Simulation summary

NiRu2Cu2Al5 intermetallic in Cm, No. 8
functional: r2SCAN
average distance d_avg from Ru to the 10 nearest atoms: 2.581 angstrom